DFT results

DFT (r2SCAN) run on zirconium silicate (space group I4_1/amd), selenium on the oxygen site (Se_{O}) finished: local moment on the Se atom (charge +5, in its PAW sphere) = 0.46 μB, local moment on the Se atom (charge +3, in its PAW sphere) = 0.49 μB, local moment on the Se atom (charge +1, in its PAW sphere) = 0.47 μB